Simulation summary

Within r2SCAN, an O atom (bonded to 3 Ga; 2.37 Å from the defect) at an O vacancy holding one H (charge -1; as H on metal; the missing O was bonded to 2 Ga and 1 Zn; nearest metals Ga at 1.4 Å, Ga at 2.0 Å, Zn at 2.0 Å, Ga at 3.3 Å and Ga at 3.5 Å) in amorphous Ga-Zn oxide (Ga:Zn = 1:1) (remark: not checked against measurements; a learned potential made the glass; metals trap two of the electrons; includes a lasting rearrangement of the glass; without the cell's charged background, about 0.2 eV higher per unit of positive charge; with the core hole its sign may differ) is found to have an initial-state O 1s binding energy relative to the average for oxygen in the defect-free film of 0.38 eV and an initial-state O 1s core-level binding energy shift relative to the same atom in the defect-free structure of 0.10 eV. Within r2SCAN, an O atom (bonded to 2 In and 1 Ga at 1.96 to 2.11 Å) in amorphous mixed oxide of indium, gallium and zinc in the atomic proportions 4:1:1 (pristine, quenched model 6) (remark: such values missed their lab check; a learned potential made the glass) is found to have a ¹⁷O C_Q of 3.17 MHz and an asymmetry parameter of the nuclear quadrupole interaction of 0.28. Within HSE06, a regular Ge-Ge bond with added NH near the interface of nitrided GeO2 on Ge(001) (1.1 Å into the Ge from interface 2) (remark: one site in one model; a lower structure may be missing; its rebonding leaves an atom further out short of a bond; not checked against measurements) is found to have an E$_{bind}$ (>0 = bound) relative to free NH•, charge +2 before and after of 3.76 eV. An O atom (bonded to 3 Ga at 1.84 to 2.13 Å) in indium gallium oxide (amorphous, 2 In per 1 Ga) (pristine, quenched model 3) was studied in r2SCAN (remark: such values missed their lab check; a learned potential made the glass), where its ¹⁷O C_Q equals 4.96 MHz and its asymmetry parameter of the nuclear quadrupole interaction equals 0.27. Cd on the Zn site at the 180° domain boundary on the (21$\bar{3}$0) plane in wurtzite ZnO (IDB* structure, kink-kink separation 2.5 cells, kink-mediated wall motion using the existing kinks, defect charge state q = 0, areal density 1/(89 Å²) on the wall) was studied in LDA on r2SCAN+rVV10 geometries (remark: not checked against measurements), where its domain-wall step barrier through the defect, easier direction equals 0.452 eV, its migration barrier for the domain-wall step through the defect, harder direction equals 0.455 eV, its E$_a$ for domain-wall motion past the defect (overall, easy direction) equals 0.601 eV, its overall migration barrier of the domain wall past the defect in the harder direction equals 0.632 eV and its pristine-wall migration barrier for the same area of wall equals 0.524 eV. Within HSE06, C on Al's site in wurtzite AlN (P63mc) (net spin 1 μB at charge -2 and 0 μB at charge -3, in a metastable form at charge -3) (remark: it has rearranged away from the named sites; one charge is never the lowest (negative U); one vibration describes it poorly; such values missed their lab check) is found to have a Huang–Rhys factor on the q = -2 potential energy surface, starting from the q = -3 structure of 18, an effective phonon energy ħΩ in charge state -2, along the -2/-3 configuration coordinate of 71 meV, a Huang–Rhys factor on the q = -3 potential energy surface, starting from the q = -2 structure of 35, an effective phonon energy ħΩ in charge state -3, along the -2/-3 configuration coordinate of 49 meV and a PL FWHM (0 K, hole capture, initial charge -3) of 0.43 eV. Zn on C's site in C (Fd-3m) (net spin 3 μB at charge +1 and 2 μB at charge 0) was studied in r2SCAN (remark: the spin is unsure), where its mass-weighted lattice relaxation ΔQ between the +1 and 0 charge states equals 0.59 amu^½ Å and its ΔR$_{max}$ between charge states +1 and 0 equals 0.05 Å. Within RPBE-D3//r2SCAN+rVV10, a substrate-free MoS$_2$ monolayer with sulfur vacancies on 1/16 of its top-face S sites and adsorbed WCl$_5$ (coverage 0.72 per nm², reacted: split into WCl4 (unbound) and Cl (on Mo), 1 W-Cl bond opened) (remark: not checked against measurements; other products may be lower) is found to have a ΔE$_{ads}$, reactive, from the gas phase (exothermic < 0) of -0.54 eV.